Formula & Space group & Theory & Result \\
\hline
Tl2CeSmS4 & P2/m & r²SCAN+rVV10 & total magnetic moment without the Sm 4f contribution 1 μB per formula unit; magnetic polarization J without the 4f moments of samarium 0.053 T \\
SmEuCuS3 & Pnma & r2SCAN & total magnetic moment without the Sm 4f contribution 0.00 μB per formula unit \\
Li2SmGdF8 & I-4 & r2SCAN & total magnetic moment without the Sm 4f contribution 7 μB per formula unit; magnetic polarization J without the 4f moments of samarium 0.54 T \\
Rb4Ce3SmS8 & R-3m & r²SCAN+rVV10 & total magnetic moment without the Sm 4f contribution 1 μB per formula unit; magnetic polarization J without the 4f moments of samarium 0.025 T \\
Li4CeSm3S8 & R-3m & r2SCAN & total magnetic moment without the Sm 4f contribution 1 μB per formula unit; magnetic polarization J without the 4f moments of samarium 0.034 T \\